| compound | symmetry | system | functional | remark | electron band mass [m0] |
|---|---|---|---|---|---|
| BiOBr | Pnma | - | rVV10 | - | 0.59 |
| Hg2Mg3S4Se | No. 160 | +2% (0001) biaxial strain, out-of-plane dimension fixed | PBEsol | doubtful: the gap is so narrow that the bands may be inverted | 0.07 |
| Li6AsPO8 | No. 195 | - | vdW-DF | - | 0.70 |
| CuZn2GaS4 | I-42m | - | PBEsol | - | 0.15 |
| Mo2SSe3 | No. 44 | -1% (010) biaxial strain | LDA | doubtful | 0.49 |
| GaAlPAs | No. 25 | -2.4% [010] uniaxial strain, lateral dimensions fixed | rSCAN | - | 0.34 |
| GaAlBAs3 | No. 156 | - | r2SCAN | - | 0.12 |
| Sr2ZrTiO6 | No. 87 | uniaxial strain ε = -2.25% along [110] | PBEsol | doubtful | 0.80 |